Calculated properties

Sr₂GaRuO₆ (space group #87) | HSE | theoretical min. direct gap: 2.52 eV
K₆MgO₄ (space group #186) | HSE | theoretical min. direct gap: 3.15 eV
KAlSe2 (space group I4/mcm) | HSE | theoretical min. direct gap: 3.97 eV | bandgap calculated with spin–orbit coupling (SOC): 3.84 eV
osmium ditelluride (space group #58) | HSE | theoretical min. direct gap: 1.59 eV | bandgap calculated with spin–orbit coupling (SOC): 1.06 eV
BaWS₄ (space group #88) | HSE | theoretical min. direct gap: 2.40 eV
δ-yttrium disilicate (space group #62) | HSE | theoretical min. direct gap: 7.04 eV | bandgap calculated with spin–orbit coupling (SOC): 7.04 eV | volumetric mass density: 4.09 g/cm3 | energy above the lowest-energy combination of other phases: 11 meV per atom [lab value: Y2Si2O7 (β, C2/m): density = 4.02 g/cm³ (theoretical (X-ray) density)]
Li4MgN2 (space group R-3m) | r²SCAN | theoretical min. direct gap: 0.63 eV
ordered Mg₀.₂Cd₀.₈O (space group #87) | HSE | theoretical min. direct gap: 2.60 eV | bandgap calculated with spin–orbit coupling (SOC): 1.33 eV